HSE06 gives the (N$_{\mathrm{O}}$–Mg$_{\mathrm{Sc}}$) defect complex in C-type scandium oxide (energetically preferred configuration in each charge state) (remark: the supercell may bias an open shell's anisotropy; it may have changed its form; not checked against measurements) a change in defect formation energy at -2% biaxial strain in the (001) plane, most favorable orientation, charge state +1, Fermi level at the VBM of -137 meV.